{"compound": "tetragonal SnAu8(100)", "space_group": "I4/mmm", "system": "d_slab = 8.8 Å", "method": "TASK", "density of states within about 0.2 eV of the Fermi level [states/eV per atom]": 0.274}
{"compound": "orthorhombic PdTa4(010)", "space_group": "Fmmm", "system": "d_slab = 4.5 Å", "method": "GGA-PBEsol", "surface energy [J/m2]": 2.49}